First-principles data

Formula; System; Method; Remark; Conversion reaction energy [eV]
clean (100) surface of CaO; reaction Ca* + WCl6(g) → [1 W in Ca's place, with 4 Cl adsorbed]* + CaCl2(g) at a top Ca atom (originally bonded to 5 O), periodic surface cell, 1.37 nm² in area; r2SCAN+rVV10; not checked against measurements; -5.62